Crystal, Case, Method, Result
isolated neutral Hg–Bi atom pair, "lowest electronic state found, positive if the Bi end is positive", scalar-relativistic r²SCAN, dipole moment at a separation of 0.45 Å 0.59 D; dipole moment at a separation of 0.5 Å 1.64 D; dipole moment at a separation of 0.6 Å 1.40 D; dipole moment at a separation of 0.7 Å 1.45 D; dipole moment at a separation of 0.8 Å -0.91 D; dipole moment at a separation of 0.9 Å -3.25 D
gaseous SiH2(OH), name: dihydrido(hydroxo)silicon, ωB97M-V without VV10//ωB97X-D3(BJ), dipole moment μ 1.31 D
gaseous GeMe3(NSi2H6), NSi2H6: disilylamido, PBE0-D3(BJ), μ 1.96 D; HOMO energy level -7.09 eV; computed E_LUMO − E_HOMO 6.73 eV; ZPE 438.0 kJ mol⁻¹; absolute entropy at 298 K (standard state) 485 J/(mol K); harmonic wavenumber of the most intense infrared absorption 946 1/cm
gaseous Hhfac, "Hhfac: hexafluoroacetylacetone (enol), hfac: hexafluoroacetylacetonate", ωB97X-D3(BJ), μ 0.63 D
isolated neutral Al–Ta atom pair, "lowest electronic state found, positive if the Ta end is positive", scalar-relativistic r²SCAN, dipole moment at a separation of 0.25 Å 1.28 D; dipole moment at a separation of 0.3 Å -0.05 D; dipole moment at a separation of 0.35 Å -0.60 D; dipole moment at a separation of 0.4 Å -1.35 D; dipole moment at a separation of 0.45 Å 1.62 D; dipole moment at a separation of 0.5 Å 1.61 D
gaseous V(NtBu)(OH)3, -, PBE0-D3(BJ), μ 5.01 D; HOMO energy level -7.87 eV; computed E_LUMO − E_HOMO 6.56 eV; ZPE 441.0 kJ mol⁻¹; absolute entropy at 298 K (standard state) 445 J/(mol K); harmonic wavenumber of the most intense infrared absorption 654 1/cm
gaseous CO2, -, PBE0-D3(BJ), molecular dipole moment 0.00 D; HOMO energy level -10.71 eV; computed frontier orbital energy gap 10.37 eV; zero-point energy 31.2 kJ mol⁻¹; standard molar entropy S°_m(298 K) 213 J/(mol K)
gaseous RhCp(CO)(NCMe), name: (acetonitrile)(carbonyl)(cyclopentadienyl)rhodium, ωB97M-V without VV10//ωB97X-D3(BJ), dipole moment μ 5.96 D
an isolated pair of neutral Ge and Tl atoms, "lowest electronic state found, positive if the Tl end is positive", scalar-relativistic r²SCAN, dipole moment at a separation of 0.8 Å -2.56 D; dipole moment at a separation of 0.9 Å -1.20 D; dipole moment at a separation of 1 Å -0.37 D; dipole moment at a separation of 1.1 Å -0.30 D; dipole moment at a separation of 1.2 Å 0.16 D; dipole moment at a separation of 1.3 Å 0.47 D
gaseous CF3Br, name: bromotrifluoromethane, ωB97M-V without VV10//ωB97X-D3(BJ), dipole moment μ 0.60 D; rotationally averaged electronic polarisability in the static limit 5.75 Å^3
gaseous GeMe2(NMe2), name: (dimethylamido)dimethylgermanium, ωB97M-V without VV10//ωB97X-D3(BJ), dipole moment μ 0.39 D
isolated neutral Mg–Cd atom pair, "lowest electronic state found, positive if the Cd end is positive", scalar-relativistic r²SCAN, dipole moment at a separation of 0.5 Å 0.67 D; dipole moment at a separation of 0.6 Å 1.39 D; dipole moment at a separation of 0.7 Å 1.39 D; dipole moment at a separation of 0.8 Å 1.39 D; dipole moment at a separation of 0.9 Å 0.29 D; dipole moment at a separation of 1 Å -0.52 D
gaseous TeCl(SMe), -, PBE0-D3(BJ), μ 2.53 D; HOMO energy level -6.54 eV; computed E_LUMO − E_HOMO 4.24 eV; ZPE 105.2 kJ mol⁻¹; absolute entropy at 298 K (standard state) 358 J/(mol K); harmonic wavenumber of the most intense infrared absorption 349 1/cm
gaseous SiCp, name: (cyclopentadienyl)silicon, ωB97M-V without VV10//ωB97X-D3(BJ), dipole moment μ 0.98 D
gaseous [Ca(OMe)2]2, -, PBE0-D3(BJ), μ 0.03 D; HOMO energy level -6.37 eV; computed E_LUMO − E_HOMO 5.18 eV; ZPE 428.9 kJ mol⁻¹; absolute entropy at 298 K (standard state) 599 J/(mol K); harmonic wavenumber of the most intense infrared absorption 1205 1/cm
gaseous CHCF, -, PBE0-D3(BJ), molecular dipole moment 0.57 D; HOMO energy level -8.33 eV; computed frontier orbital energy gap 8.15 eV; zero-point energy 54.1 kJ mol⁻¹; standard molar entropy S°_m(298 K) 229 J/(mol K)